DFT results

| formula | method | remark | electron barrier height [eV] | hole barrier height [eV] |
|---|---|---|---|---|
| NiAl on InGaAs2(110) | r²SCAN with HSE06 band edges | this method failed a lab check: a barrier's change between two contacts on one III–V crystal; this method failed a lab check: a barrier's change between two nitrides or other such compounds on Si or Ge | -0.12 | 0.64 |